Calculated properties

When the HF-aided breaking of the Si-Cl bond of SiCl2(OH)-Cl by H2O under aqueous conditions (1 M etchant, 3 more waters treated explicitly, associative channel) is calculated with DLPNO-CCSD(T)/CBS//B3LYP-D4 plus ωB97M-V/SMD solvation (remark: this method missed its lab check), the Gibbs free energy of activation ΔG‡ at 25 °C for the greatest climb from the reactants or any previously reached minimum (whether or not on the path) is 57.8 kJ mol⁻¹ and the log10 of the Eyring rate constant per bond (s⁻¹) at 25 °C and 1 M etchant is 2.7.

When the Si-O bond-breaking step for hydridosilsesquioxane (cluster model SiH3-OSiH3) reacting with HF2⁻ in water (1 M etchant, 3 more waters treated explicitly, associative channel) is calculated with DLPNO-CCSD(T)/CBS//B3LYP-D4 plus ωB97M-V/SMD solvation (remark: this method missed its lab check), the effective activation Gibbs energy at 25 °C (maximum rise above the lowest preceding minimum, reactants included) is 69.9 kJ mol⁻¹ and the log10 of the Eyring rate constant per bond (s⁻¹) at 25 °C and 1 M etchant is 0.5.

When the aqueous cleavage of the Si-O bond of Si(OSi(OH)3)2(OH)-OSi(OH)3 (a cluster model of SiO2) by water (+3 explicit H2O, pure H2O, associative) is calculated with r2SCAN-D4/SMD//B3LYP-D4 (remark: this method missed its lab check), the effective activation Gibbs energy at 25 °C (maximum rise above the lowest preceding minimum, reactants included) is 78.3 kJ mol⁻¹ and the log10(k_Eyring/s⁻¹) per bond at 25 °C in pure water is -0.9.

We ran PBE0-D3(BJ)/SMD//B3LYP-D4 on the aqueous cleavage of the Si-N bond of Si(NH2)3-N(CH3)2 (a cluster model of SiCN) by HF with H3O⁺ (3 further explicit waters, etchant at 1 mol/L, its parts already together, an alternative to the lowest path found, associative path) (remark: this method missed its lab check; ωB97M-V's Si-N barriers are far below those from measured etch rates) and found that its effective activation Gibbs energy at 25 °C (maximum rise above the lowest preceding minimum, reactants included) is 49.1 kJ mol⁻¹.

When the aqueous cleavage of the Si-H bond of Si(SiH3)(CH3)(OH)-H (a cluster model of silicon with carbon) by F⁻ (3 additional explicit water molecules, 1 M etchant, associative pathway, not the lowest path found) is calculated with r2SCAN-D4/SMD//B3LYP-D4 (remark: this method missed its lab check), the effective activation Gibbs energy at 25 °C (maximum rise above the lowest preceding minimum, reactants included) is 67.7 kJ mol⁻¹.

We ran ωB97M-V/C-PCM//B3LYP-D4 on the breaking of the Ge-Si bond in a cluster model of SiGe, Ge(SiH3)(OH)2-SiH3, by HF with H3O⁺ participation in the aqueous phase (3 more waters included explicitly, 1 mol dm⁻³ etchant with its components already associated, proceeds associatively, not by the lowest path found) (remark: this method missed its lab check; ωB97M-V's barriers for Ge and SiGe are far above those from measured etch rates) and found that its effective activation Gibbs energy at 25 °C (maximum rise above the lowest preceding minimum, reactants included) is 184.2 kJ mol⁻¹.

When the reaction Si(OSiH3)2F-OSiH3 + HF + CH3COOH (aq, Si-O cleavage, SiO2 cluster model) (3 more waters included explicitly, 1 mol dm⁻³ etchant with its components already associated, proceeds associatively, not by the lowest path found) is calculated with PBE0-D3(BJ)/SMD//B3LYP-D4 (remark: this method missed its lab check), the effective activation Gibbs energy at 25 °C (maximum rise above the lowest preceding minimum, reactants included) is 57.3 kJ mol⁻¹.

We ran r2SCAN-D4/SMD//B3LYP-D4 on Ge–H bond cleavage in the germanium cluster model GeH(GeH3)F-H by OH⁻ in aqueous solution (1 M etchant, 3 more waters treated explicitly, associative channel) (remark: this method missed its lab check; rough, as its top isn't a saddle; ωB97M-V's barriers for Ge and SiGe are far above those from measured etch rates) and found that its effective activation Gibbs energy at 25 °C (maximum rise above the lowest preceding minimum, reactants included) is 89.9 kJ mol⁻¹ and its log10 of the Eyring rate constant per bond (s⁻¹) at 25 °C and 1 M etchant is -3.0.

When Si-N bond scission by aqueous H2SO4 in Si(NHSiH3)2F-NHSiH3 (a model cluster for Si3N4) (3 extra explicit H2O, [preassociated etchant] = 1 M, associative mechanism) is calculated with PBE0-D3(BJ)/SMD//B3LYP-D4 (remark: this method missed its lab check; another path, with a much lower barrier, may be taken instead; ωB97M-V's Si-N barriers are far below those from measured etch rates), the effective activation Gibbs energy at 25 °C (maximum rise above the lowest preceding minimum, reactants included) is 26.3 kJ mol⁻¹ and the log10 k (Eyring, per bond, k in s⁻¹, 25 °C, 1 M preassociated etchant) is 8.2.

We ran r2SCAN-D4/SMD//B3LYP-D4 on the acid-hydrolytic rupture of the Si–N linkage of Si(NHSiH3)(NH2)2-NHSiH3 (a molecular model of silicon nitride) by H3O⁺ in aqueous media (1 M etchant, 3 more waters treated explicitly, associative channel) (remark: this method missed its lab check; probably overstates the barrier, as another protonated group would leave first; ωB97M-V's Si-N barriers are far below those from measured etch rates) and found that its effective activation Gibbs energy at 25 °C (maximum rise above the lowest preceding minimum, reactants included) is 56.7 kJ mol⁻¹ and its log10 of the Eyring rate constant per bond (s⁻¹) at 25 °C and 1 M etchant is 2.9.

When the aqueous cleavage of the Sn-O bond of Sn(CH3)(OH)2-OSn(OH)2CH3 (a cluster model of a tin-oxo resist) by HF2⁻ (3 additional explicit waters, etchant concentration 1 mol L⁻¹, via initial coordination of the entering ligand to the metal, not the lowest route located) is calculated with ωB97M-V/SMD//B3LYP-D4 (remark: this method missed its lab check; the metal has fewer neighbors than in many solids, so may react far more easily than its film; the metal may hold too few waters; ωB97M-V's barriers on metals are below measured ones; forms with a further bridge, which can be much lower, were left out), the effective activation Gibbs energy at 25 °C (maximum rise above the lowest preceding minimum, reactants included) is 34.5 kJ mol⁻¹.

We ran r2SCAN-D4/SMD//B3LYP-D4 on Si–Ge bond cleavage in SiH2(OH)-Ge(SiH3)3 (a cluster model of SiGe) by HF in aqueous solution (1 M etchant, 3 more waters treated explicitly, associative channel) (remark: this method missed its lab check; ωB97M-V's barriers for Ge and SiGe are far above those from measured etch rates) and found that its effective activation Gibbs energy at 25 °C (maximum rise above the lowest preceding minimum, reactants included) is 48.0 kJ mol⁻¹ and its log10 of the Eyring rate constant per bond (s⁻¹) at 25 °C and 1 M etchant is 4.4.

We ran r2SCAN-D4/SMD//B3LYP-D4 on H3PO4 attack on cluster-modeled low-k organosilicate (Si(CH3)(OH)2-OH) in water with Si-O bond rupture (3 additional explicit water molecules, 1 M etchant, associative pathway, not the lowest path found) (remark: this method missed its lab check) and found that its effective activation Gibbs energy at 25 °C (maximum rise above the lowest preceding minimum, reactants included) is 70.6 kJ mol⁻¹.

When the aqueous cleavage of the Si-N bond of Si(NHSiH3)2(OH)-NHSiH3 (a cluster model of silicon nitride) by water (helped by NH3) (3 further explicit waters, etchant at 1 mol/L, an alternative to the lowest path found, associative path) is calculated with r2SCAN-D4/SMD//B3LYP-D4 (remark: this method missed its lab check; ωB97M-V's Si-N barriers are far below those from measured etch rates), the effective activation Gibbs energy at 25 °C (maximum rise above the lowest preceding minimum, reactants included) is 57.0 kJ mol⁻¹.

We ran PBE0-D3(BJ)/SMD//B3LYP-D4 on the aqueous cleavage of the Si-O bond of SiF3-OSO2OH (a cluster model of SiO2 in sulfuric acid) by H3PO4 (1 M etchant, 3 more waters treated explicitly, associative channel) (remark: this method missed its lab check) and found that its effective activation Gibbs energy at 25 °C (maximum rise above the lowest preceding minimum, reactants included) is 36.5 kJ mol⁻¹ and its log10 of the Eyring rate constant per bond (s⁻¹) at 25 °C and 1 M etchant is 6.4.

When the aqueous cleavage of the Ge-O bond of Ge(OH)3-OGe(OH)3 (a cluster model of GeO2) by NH3 (3 further explicit waters, etchant at 1 mol/L, an alternative to the lowest path found, associative path) is calculated with LC-ωPBE-D3(BJ)/SMD//B3LYP-D4 (remark: this method missed its lab check), the effective activation Gibbs energy at 25 °C (maximum rise above the lowest preceding minimum, reactants included) is 69.0 kJ mol⁻¹.